Within r²SCAN+U, Ag3CoF6 (P2_1/c) is found to have a VB1–VB2 splitting in the spin channel of the VBM of 0.00 eV.
Eu2H4Pd (Pnma) was studied in r²SCAN, where its Eu 5d orbital occupancy per atom equals 1.4, its band center ε_5d − E_VBM of occupied Eu states equals -3.76 eV, its Eu 4f orbital occupancy per atom equals 6.9, its band center ε_4f − E_VBM of occupied Eu states equals -0.27 eV, its Pd 4d orbital occupancy per atom equals 9.3 and its band center ε_4d − E_VBM of occupied Pd states equals -3.76 eV.
IrNi2Sn (P4/mmm) was studied in r²SCAN, where its R(450 nm) equals 60 %, its R(550 nm) equals 61 %, its R(633 nm) equals 61 % and its R(650 nm) equals 61 %.
Ca3CuON2 (P4/mmm) was studied in HSE06, where its size of the largest magnetic moment inside any nitrogen atomic sphere equals 0.27 μ_B and its size of the largest magnetic moment inside any copper atomic sphere equals 0.24 μ_B.